Calculations on a surface Zn atom (bonded to 3 O, and to O of the adsorbate; 1.3 Å below the adsorbate-free surface's top heavy atom) beside intact adsorbed MeOH on hydroxylated wurtzite ZnO(0001), with 5.6 bridging OH per nm² (coverage 0.92 per nm²) with r2SCAN+rVV10 (remark: the slab has an unscreened polarization field; a bond of the surface opens) yield a distance from Zn to its nearest bonded O neighbour of 1.96 Å, a longest Zn–O bond of 1.98 Å and a d(Zn–O_ads) of 2.04 Å.
Calculations on a surface Zn atom (bonded to 3 O; 1.4 Å below the adsorbate-free surface's top heavy atom) beside reacted H2O (split into OH (on Ga and In) and H (on O)) on bare a-InGaZnO4 surface (coverage 0.86 × 10¹⁴ cm⁻²) with r2SCAN+rVV10 (remark: one small patch, and a learned potential made the glass; other products may be lower) yield a distance from Zn to its nearest bonded O neighbour of 1.82 Å and a longest Zn–O bond of 2.04 Å.